Simulation summary

Compound, Symmetry, Method, Remark, Energy per atom referenced to the P42/mnm structure [meV/atom]
B3 ZnO, -, DFT-LDA, doubtful: it includes the strain energy of another functional's geometry, -30.76
MgO, P63/mmc, DFT-LDA, -, 470.7
wurtzite BeO, P63mc, PBEsol+D3(BJ), -, -25.05
cubic VS2, #205, DFT-LDA, doubtful: it includes the strain energy of another functional's geometry, 191.9
bcc Ta, -, DFT (r2SCAN), doubtful: it includes the strain energy of another functional's geometry, 10.82